First-principles data

Crystal  Space group  System  Method  Remark  Result  observed
Ca2EuIrO6  R-3  -  r2SCAN  -  magnitude of e²qQ/h at the Ir site 72.5 MHz; highest NQR transition frequency for Ir 36.2 MHz  -
CaBr2·6H2O  P321  thulium at the calcium position (TmCa)  r2SCAN+rVV10 with HSE06 band edges  4f levels left out  (+/-) transition level above the valence band 3.42 eV; (+/-) transition level below the conduction band 1.95 eV  -
ZnInGaO4  R3m  hydrogen at the oxygen position (HO), under growth conditions most conducive to the defect, on the 3a site at (0, 0, 0.36)  r2SCAN with HSE06 band edges  further charges may be stable  ΔH_f (E_F = E_VBM + E_g/2) -0.04 eV  -
CaCu3Ga2Ru2O12  C2/m  -  r2SCAN  -  Curie point T_c 318 K; magnetic transition temperature from mean-field theory (MFT) 455 K; Curie-Weiss temperature θ_CW -227 K; magnon band width 406 meV; stiffness constant D in the magnon dispersion E = Dq² 823 meV Å²; exchange stiffness A 4.9 pJ/m  -
CoPtGe  P2_1/m  -  r2SCAN  -  Curie point T_c 265 K  -
Mg4AuGa  R-3m  -  r2SCAN  -  electric field gradient V_zz at Au -0.26 ×10²¹ V/m²; Au quadrupolar asymmetry parameter η_Q 0.00; magnitude of e²qQ/h at the Au site 3.40 MHz; highest NQR transition frequency for Au 1.70 MHz  -
tetragonal LiBO2  -  native boron interstitial (B(i))  r2SCAN with HSE06 band edges  further charges may be stable  ZPL position for hole capture by a center of charge -1 5.43 eV; Franck–Condon shift for hole capture at charge -1 1.22 eV; emission peak energy for radiative hole capture in charge state -1 4.21 eV  -
alpha-FeP4  -  oxygen at the phosphorus position (OP), reduced coordinates (0.35, 0.11, 0.15), position 4e  r2SCAN with HSE06 band edges  -  (0/-) acceptor level below the conduction band 0.45 eV  -
iron pyrite (FeS2)  -  at the r2SCAN geometry  r2SCAN with independent particles and G0W0's gap  at long wavelengths  index of refraction (n) 3.86; optical anisotropy Δn 0.000  refractive index 2.6 (at 550 nm)
Ba3NiO4  R-3  -  r2SCAN+U  -  magnitude of e²qQ/h at the Ni site 22.7 MHz; highest NQR transition frequency for Ni 11.3 MHz  -
P-4m2 Si3Ge(110) [diamond structure (100)]/R-3 BiI3(0001) heterojunction  -  -  r2SCAN+rVV10 with HSE06 band edges  this method missed its lab check  conduction band lineup (Si3Ge measured from BiI3) 0.55 eV  -
CaP3O9  C2221  -  r2SCAN shifted to the HSE06 gap  -  α at 589 nm (direct transitions only) 13 per μm  -
MnPO4·H2O  C2/c  at T = 300 K  r2SCAN+U  -  four-phonon percentage of the total scattering rate of heat-carrying phonons 6; off-diagonal contribution to lattice thermal conductivity in percent 5  -
beta-AgVO3  Cm  interstitial V  r2SCAN with HSE06 band edges  -  (5+/4+) transition level above the valence band 0.84 eV; (4+/3+) transition level above the valence band 0.96 eV  -
Y2Se3  Fddd  -  r2SCAN+rVV10 and r2SCAN  -  hole-polaron mass m_pol 1.2 mₑ  -
Ca2CoIr  R3m  193Ir Mössbauer spectroscopy  r2SCAN+rVV10  -  Ir quadrupolar asymmetry parameter η_Q 0.00  -
Rb2PtCl6  Fm-3m  holes  HSE06+SOC  -  Seebeck coefficient at 900 K and a carrier concentration of 1e+18 cm⁻³ 814 uV/K; Seebeck coefficient at 900 K and a carrier concentration of 1e+19 cm⁻³ 616 uV/K; Seebeck coefficient at 900 K and a carrier concentration of 1e+20 cm⁻³ 417 uV/K; Seebeck coefficient at 900 K and a carrier concentration of 1e+21 cm⁻³ 217 uV/K  -
Ga2Se2S  Cc  -  r2SCAN  -  1D u_rms(Se) at 0 K 0.043 angstrom; 1D u_rms(S) at 0 K 0.059 angstrom  -
monoclinic Ba2MgSi2O7  -  oxygen vacancy (VO), 8f site at (0.2, 0.16, 0.77)  r2SCAN with HSE06 band edges  further charges may be stable  ZPL position for hole capture by a center of charge 0 3.13 eV  -
TaFe2Ir  P4/mmm  -  r2SCAN+SOC  -  magnetocrystalline anisotropy K -15.3 MJ/m³; MAE -2.6 meV per magnetic atom  -
Hf4CoRu3  Pmmm  -  r2SCAN+SOC  -  magnetocrystalline anisotropy K 0.081 MJ/m³; MAE 0.067 meV per magnetic atom  -
TiCoSi  P-62m  -  r2SCAN+SOC  -  magnetocrystalline anisotropy K -0.055 MJ/m³; MAE -0.013 meV per magnetic atom  -
Ni3PtAl4  R3  -  r2SCAN  -  electric field gradient V_zz at Pt 0.08 ×10²¹ V/m²; Pt quadrupolar asymmetry parameter η_Q 0.00  -
InAsSb (Sb fraction 0.125)/InAsSb (Sb fraction 0.5) heterojunction, coherently strained to (110)-oriented InAs  -  -  HSE06+SOC  -  valence band lineup (InAs0.875Sb0.125 measured from InAs0.5Sb0.5) -0.351 eV; calculated E_g(InAs0.5Sb0.5) 0.142 eV  -
BaCa2Pt7B2  R-3m  -  r2SCAN  -  magnitude of e²qQ/h at the B site 0.074 MHz; highest NQR transition frequency for B 0.037 MHz  -
C16H12I2MnN8  C2/c  -  r2SCAN+SOC  -  orbital moment μ_L of Mn for spins parallel to [1 0 0.49] 0.018 μB; orbital moment μ_L of I for spins parallel to [1 0 0.49] 0.003 μB; Mn orbital moment for magnetization along the b axis 0.010 μB; I orbital moment for magnetization along the b axis 0.003 μB  -
diamond (C)  -  phosphorus–phosphorus complex (PC–PC)  HSE06  -  (2+/+) double donor level above the valence band 3.11 eV; (2+/+) double donor level below the conduction band 2.19 eV  -
Cu2Au2Sn  P4/mbm  -  r2SCAN  -  electric field gradient V_zz at Au 12.2 ×10²¹ V/m²; Au quadrupolar asymmetry parameter η_Q 0.27  -
LaNiZnSn2  P4/nmm  -  r2SCAN  -  bulk modulus divided by modulus of rigidity 3.45; shear sound velocity 1.78 km/s; mean sound velocity v_m 2.00 km/s; θ_D 214 K  -
FeBO3  P6_3/mmc  -  r2SCAN+SOC  -  magnetocrystalline anisotropy K 0.036 MJ/m³; MAE 0.013 meV per magnetic atom  -
Hf2Fe2Si2C  C2/m  -  r2SCAN  -  C46 -1.6 GPa  -
Na3Ag3W2O6F6  R-3  antisite oxygen on the fluorine sublattice (OF), Δμ from equilibrium with the host's decomposition products  r2SCAN with HSE06 band edges  further charges may be stable  ΔH_f (E_F = E_VBM + E_g/2) 0.44 eV  -